Calculated properties

Formula, Functional, Result
aluminum(001)/magnesium oxide (001) interface, r2SCAN+rVV10, interfacial separation 2.71 Å
"hexagonal hafnium(10-10) deposited on orthorhombic cadmium diphosphide (100), fit 2", r2SCAN+rVV10, smallest cross-interface atomic separation 2.46 Å; interface dipole potential 0.336 eV